Simulation summary

Within transition-state theory on HSE06-D3(BJ)//r2SCAN+rVV10, Mo(C6H6)2 adsorbed on a full inhibitor layer of (dimethylamino)trimethylsilane (bound by SiMe3(NMe2) + H* → SiC3H9* + C2H7N; 2.8 per nm²), less one molecule per cell, on amorphous SiO2 with 4.1 OH per 100 Å² of surface (supercell area 1.45 nm², p_gas = 10 Pa) (remark: not checked against measurements; a structure isn't fully relaxed; one patch of a glass that a learned potential made; the slab has a lower form; with estimated vibrations) is found to have a log10(θ) at adsorption-desorption equilibrium for the intact molecule, 250 °C, reactions ignored of -5.7.